We ran Eliashberg theory (on r²SCAN's linear response, with PBEsol's spin-orbit correction) on PdPtSi2 (P21/m) and found that its Sommerfeld coefficient γ (r2SCAN, SOC-corrected where applicable) is 3.18 mJ/(mol K²), its superconducting transition temperature from anisotropic Eliashberg theory in r2SCAN, including any correction for spin-orbit coupling is 0.2 K, its electron-phonon coupling parameter λel-ph is 0.37, its isotropic Eliashberg Tc is 0.1 K, its clean-limit London penetration depth (r2SCAN, with any spin-orbit correction) is 47 nm and its superconducting coherence length in the clean limit is 5101 nm.
When SrZrSi2O7 (P21/c) is calculated with r²SCAN+rVV10, the static k value is 10.4.